Simulation summary

Mn2SiO4 [Pnma]
functional: r2SCAN+U
heat of formation: -2.53 eV/atom
measured: formation enthalpy = -1730.5 kJ/mol (298 K)

Lu2Fe3O7 [P6_3/mmc, #194]
functional: r²SCAN
heat of formation: -2.52 eV/atom

ZrTa2B6 [P6/mmm, #191], temperature: 1600
functional: PET-MAD corrected by r2SCAN, by classical dynamics at 300 K
coefficient of linear thermal expansion (CLTE) at 300 K from MD simulations using a DFT-corrected machine-learning potential: 8.4 ×10⁻⁶ K⁻¹

calcite-type AlBO3 [R-3c]
functional: derived from AFQMC on cohesion (with the RPA's size correction)
electron correlation contribution to the cohesive energy: 1.86 eV/atom

Ni3In7 [Im-3m, #229]
functional: r²SCAN
net magnetization: 0.00 μB per atom

Mg5Se4S [Immm, #71]
functional: r2SCAN+rVV10
bulk modulus K: 70 GPa

YAlSe3 [Pm, #6]
functional: r2SCAN+rVV10
bulk modulus K: 33 GPa

MgGaF5 [C2/c, #15]
functional: r²SCAN
heat of formation: -3.24 eV/atom